First-principles data

| crystal | space group | system | theory | remark | result |
|---|---|---|---|---|---|
| diffusion of the Co self-interstitial along the coincidence interface of Si-terminated CoSi2(111) with Ti(0001) | - | 7:12 surface cells in registry, relative rotation 10.9°, titanium strained by -2.2% and -2.2% | PBEsol | the same calculation in r2SCAN missed its lab check; an idealized interface; the defect probably lies lower away from the interface; not relaxed in its magnetic state; the interface was relaxed in a higher electronic state | migration barrier (along [-101]) 2.68 eV; migration barrier (along [1-21]) 2.68 eV; migration barrier in the easiest direction minus the bulk's 0.10 eV; migration barrier in the easiest direction minus the bulk's, plus the segregation energy 0.11 eV |
| Al vacancy on Al-terminated L12 Al3Sc(210) | - | ideal bulk truncation, energetically most favorable termination | r2SCAN | this method missed its lab check on pure metals' adatoms; its lowest form is 2 × Al vacancy plus Al adatom; a lower form of the defect may exist; uses lower magnetic states in which it wasn't relaxed; this ideal face wouldn't be stable in equilibrium | migration barrier (along [001]) 0.57 eV; saddle-point energy relative to the unreconstructed defect (along [001]) 0.56 eV |
| cubic AlAs | - | diffusion of interstitial Cl, path: the lowest for long-range travel, charge +1 | HSE06 | not checked against measurements | migration barrier 1.27 eV; migration volume (positive if pressure raises the barrier) 3.4 Å³; slope of the migration barrier with tensile biaxial strain in the (001) plane (minimum over orientations) -50 meV/%; slope of the migration barrier with tensile biaxial strain in the (001) plane (maximum over orientations) 49 meV/%; slope of the migration barrier with tensile strain under uniaxial stress along [110] (minimum over orientations) -24 meV/%; slope of the migration barrier with tensile strain under uniaxial stress along [110] (maximum over orientations) 28 meV/% |
| monoclinic CuAl | C2/m | interstitial Cu (Cuᵢ), beta = 125° | r2SCAN | this method missed its lab check on diffusion in compounds | migration barrier (along b) 1.35 eV; activation energy of diffusion, formation plus migration (along b, stoichiometric crystal at 300 °C) 1.88 eV |